compound & symmetry & system & functional & remark & isotropic hyperfine coupling A_iso of the ⁷³Ge nucleus [MHz] & ⁷³Ge anisotropic hf coupling A_aniso (A∥ = A_iso + 2A_aniso) [MHz] \\
\hline
diamond-cubic Ge & Fd-3m & vacancy of Ge next to a vacancy of Ge, at the measured lattice, charge -1, spin 1/2, about Cs symmetry, nucleus: Ge with 3 Ge at 2.47 to 2.49 Å, 4.39 Å from the atom with the most spin & r²SCAN on HSE06 geometries & this charge is never the stable one; may be spin-contaminated; the isotropic part lacks core polarization & 27.6 & 2.23 \\
zinc-blende SiGe & F-43m & C interstitial defect (Cᵢ), an ordered alloy, charge -1, spin 1/2, about Cs symmetry, nucleus: Ge with 4 Si at 2.42 to 2.51 Å, 3.45 Å from the atom with the most spin & r²SCAN on HSE06 geometries & the isotropic part lacks core polarization & -37.5 & 1.22 \\
tetragonal germanium dioxide & - & F-vacancy pair (FO–VGe), charge -2, spin 1/2, about Cs symmetry, nucleus: Ge with 6 O at 1.86 to 1.91 Å, 1.91 Å from the atom with the most spin & PBEsol on HSE06 geometries & the isotropic part lacks core polarization & 11.1 & 0.19 \\